First-principles data

Compound	Case	Theory	Remark	Result
otherwise H-terminated Si(110)	band of the antisymmetric Sn-H stretch of SnH3 bonded to Si (one mode per cell) at the reacting site after the step SnH4(g) → SnH3* + H* (at two bonded surface atoms (bare Si and bare Si)), computational cell 1.3 nm² in area	rev-vdW-DF2	the product may have lower forms	d_avg of the bonds involved in the stretching mode 1.729 Å
α-cristobalite SiO2(101) with 4.9 single silanols per nm²	band of the antisymmetric C-H stretch of CH3 bonded to Si (6 modes per cell) at the reacting site before the step O-SiMe3* + SiCl4 → O-SiCl3* + SiMe3Cl (earlier: SiMe3(NMe2) binds at O-H and loses NMe2 as HNMe2), 1.6 nm² cell	rev-vdW-DF2	-	d_avg of the bonds involved in the stretching mode 1.103 Å
β-Si3N4(0001) functionalized with NH2 at 6.0/nm² and NH at 6.0/nm²	band of the Si-N stretch of NH2 bonded to Si (mixed with the motion of the slab's own bonds; 5 modes per cell) at the reacting site before the step N-H* + Hf(NMe2)4 → N-Hf(NMe2)3* + HNMe2, computational cell 1.5 nm² in area	DFT (PBEsol)	-	d_avg of the bonds involved in the stretching mode 1.732 Å
(2×2)-O/Ru(0001), 0.25 ML in hcp hollow sites	band of the Hf-N stretch of N bonded to two C and Hf (mixed with the torsion of CH3 bonded to N; the lower in wavenumber of 2 such; one mode per cell) at the reacting site after the step Hf(NMe2)4 → Hf(NMe2)3* + NMe2*, computational cell 1.0 nm² in area	r2SCAN+rVV10	the product may have lower forms	d_avg of the bonds involved in the stretching mode 2.064 Å; bond-projected interatomic force constant in Cartesian coordinates 14.2 eV/Å²; contribution of the assigned motion to the band 34 %
amorphous InGaZnO4 with a surface OH density of 6.9 nm⁻²	band of the Si-O stretch of O bonded to Ga and Si (one mode per cell) at the reacting site after the step O-SiH2(NHtBu)* + H2O → O-SiH2(OH)* + tBuNH2 (earlier: SiH2(NHtBu)2 binds at O-H and loses NHtBu as tBuNH2), computational cell 1.2 nm² in area	rev-vdW-DF2	one small patch, and a learned potential made the glass; the product may have lower forms	d_avg of the bonds involved in the stretching mode 1.626 Å
hydroxylated α-Al2O3(0001) (15.3 bridging OH/nm²)	band of the symmetric Mo-F stretch of F bonded to Mo (one mode per cell) at the reacting site before the step O-H* + (O)2MoF4* → (O)3MoF3* + HF (earlier: MoF6 binds at O-H and loses F as HF, then the grafted group loses F as HF to another O-H), computational cell 1.4 nm² in area	rev-vdW-DF2	-	d_avg of the bonds involved in the stretching mode 1.904 Å